DFT results

elpasolite Cs2AgBiCl6 (-2.25% biaxial strain in the (001) plane, other dimensions held) was studied in SevenNet-0 (machine-learned potential), where its strain energy equals 5.890 meV per atom and its direction-averaged in-plane stress σip (positive for tension) equals -1.393 GPa. Within PET-OMat-S (machine-learned potential), Cu3SbTe4 in I-42m (+3% biaxial strain in the (001) plane) is found to have a strain energy of 6.620 meV per atom and a direction-averaged in-plane stress σip (positive for tension) of 1.297 GPa. Within SevenNet-l3i5 (machine-learned potential), ZrNb3Si2 in Fmm2, No. 42 (+2% biaxial strain in the (010) plane, other dimensions held) is found to have a strain energy of 14.68 meV per atom and a direction-averaged in-plane stress σip (positive for tension) of 6.473 GPa. CoNi3GeSi3 in R3, No. 146 (-3% biaxial strain in the (0001) plane) was studied in SevenNet-l3i5 (machine-learned potential), where its strain energy equals 13.07 meV per atom and its direction-averaged in-plane stress σip (positive for tension) equals -5.787 GPa. BaPbTi2O6 in Amm2, No. 38 (+2.4% uniaxial strain along [010], other dimensions held) was studied in SCAN, where its strain energy equals 5.181 meV per atom and its tension-positive uniaxial stress equals 5.910 GPa. Within MACE-MPA-0 (machine-learned potential), Y5C in R-3m, No. 166 (+2.4% uniaxial strain along [1-100]) is found to have a strain energy of 4.049 meV per atom and a tension-positive uniaxial stress of 1.932 GPa. Within MACE-MPA-0 (machine-learned potential), Co2Ni3Si10 in Immm, No. 71 (-1.2% biaxial strain in the (001) plane) is found to have a strain energy of 3.649 meV per atom and a direction-averaged in-plane stress σip (positive for tension) of -3.763 GPa. Within vdW-DF3-opt2, B2 FeSi (+1.5% biaxial strain in the (111) plane, other dimensions held) is found to have a strain energy of 7.674 meV per atom and a direction-averaged in-plane stress σip (positive for tension) of 7.583 GPa. Ba4TiRuO8 in Cmmm, No. 65 (-1.5% uniaxial strain along [010], other dimensions held) was studied in MACE-MPA-0 (machine-learned potential), where its strain energy equals 1.991 meV per atom and its tension-positive uniaxial stress equals -2.755 GPa. Ga2SnTe in I-42d, No. 122 (-1.5% uniaxial strain along [100]) was studied in DFT-PBEsol, where its strain energy equals 0.836 meV per atom and its tension-positive uniaxial stress equals -0.552 GPa. Within PET-OMAD-S (machine-learned potential), MgZnO2 in P3m1, No. 156 (-1.5% uniaxial strain along [11-20]) is found to have a strain energy of 0.985 meV per atom and a tension-positive uniaxial stress of -1.797 GPa. Sn4Ge10SiC in P1, No. 1 (-1.5% biaxial strain in the (001) plane) was studied in GFN1-xTB (tight binding), where its strain energy equals 0.472 meV per atom and its direction-averaged in-plane stress σip (positive for tension) equals -0.421 GPa.